DFT results

[MACE-MPA-0 (machine-learned potential)] Ni2PtPdSi2 [P2_1/m, no. 11]: bulk modulus = 182 GPa
[DFT-PBEsol] In5P4Sb [Imm2, no. 44]: bulk modulus = 60 GPa
[PET-MAD-S 1.6 (machine-learned potential)] Sn4AgRh2 [R-3m, no. 166]: bulk modulus = 92 GPa
[MEAM (force field)] FeMn2 [C2/m, no. 12]: bulk modulus = 146 GPa
[SevenNet-0 (machine-learned potential)] MgSc2Se4 (magnesium scandium selenide) [P-42m, no. 111]: bulk modulus = 31 GPa
[PET-OMat-S (machine-learned potential)] WNb2HfN4 [P-6m2, no. 187]: bulk modulus = 320 GPa
[PET-OMat-S (machine-learned potential)] SnZr4 [Imma, no. 74]: bulk modulus = 93 GPa
[DFT (r2SCAN)] Ir2Ti2Gd [Fmmm, no. 69]: bulk modulus = 153 GPa
[PET-OMAD-S (machine-learned potential)] Pt12V3Ta [Fmm2, no. 42]: bulk modulus = 267 GPa
[MACE-MPA-0 (machine-learned potential)] Pb2Ti3O8 [C2/m]: bulk modulus = 97 GPa
[PET-OMat-S+D3(BJ) (machine-learned potential)] SrThCl6 [R-3]: bulk modulus = 17 GPa
[MACE-MPA-0 (machine-learned potential)] Cr2Ti2CN3 [R-3m, no. 166]: bulk modulus = 251 GPa
[PET-OMat-S (machine-learned potential)] Al3Cu6Eu2Ba [C2/m, no. 12]: bulk modulus = 54 GPa
[EAM (force field)] Al6Ag6WMoTi2 [Fmmm, no. 69]: bulk modulus = 96 GPa
[MACE-MPA-0 (machine-learned potential)] Mn2Fe2Co [R-3m]: bulk modulus = 159 GPa
[DFT-PBEsol] CsGaSe2 [C2/c]: bulk modulus = 14 GPa
[SevenNet-l3i5 (machine-learned potential)] InPdMg3 [C2/m, no. 12]: bulk modulus = 44 GPa
[DFT (r2SCAN)] BiBa2Sb3 [C2/m, no. 12]: bulk modulus = 36 GPa
[rVV10] AgGeSeS2 [C2/m]: bulk modulus = 30 GPa
[DFT-PBEsol] In5Hf2Lu [Cmmm, no. 65]: bulk modulus = 85 GPa
[rVV10] MnCuYTe3 [Cmcm, no. 63]: bulk modulus = 26 GPa
[rVV10] ZrHfS2Te2 [Cm, no. 8]: bulk modulus = 31 GPa
[DFT (r2SCAN)] Cd2SiGeP3As [P1, no. 1]: bulk modulus = 75 GPa
[DFT (r2SCAN)] NbCrBa2O6 [Fm-3m, no. 225] (remark: not the ground state): bulk modulus = 173 GPa
[DFT-PBEsol] MgBa5 [P4/mmm, no. 123]: bulk modulus = 10 GPa
[DFT-PBEsol] Sc3ZrPd2 [P4/mmm]: bulk modulus = 99 GPa
[MACE-MPA-0 (machine-learned potential)] GaCrV3Ta3 [R3, no. 146]: bulk modulus = 151 GPa
[DFT-PBEsol] LaCaSr2Te4 [P2/m, no. 10]: bulk modulus = 43 GPa
[DFT-PBEsol] CdMgBaPAs [Cmc2_1, no. 36]: bulk modulus = 53 GPa
[PET-OMat-S (machine-learned potential)] Ga8Sb7P [P3m1, no. 156]: bulk modulus = 46 GPa
[PET-OMat-S (machine-learned potential)] CdZnMg2S4 [Cm, no. 8]: bulk modulus = 57 GPa
[SevenNet-l3i5 (machine-learned potential)] MnBeSe2 [P-4m2]: bulk modulus = 70 GPa